DFT results

With r2SCAN+rVV10, we obtain for the (022̄1) surface plane of SiPF₇ (R3m) a surface energy per unit area of 0.10 J/m².